Crystal; Symmetry; System; Theory; Remark; Mean electron effective mass [electron masses]
Cd2MnSeTe2; Imm2; -2% biaxial strain in the (001) plane; LDA; doubtful: the gap is so narrow that the bands may be inverted; 0.04
PbSnCl4; P4/nmm; -; rVV10; -; 0.36
RbInS2; I-42d; pressure: 4.5 GPa; LDA; -; 0.29
Zn4TeSe3; P-43m; -; PBEsol+D3; -; 0.08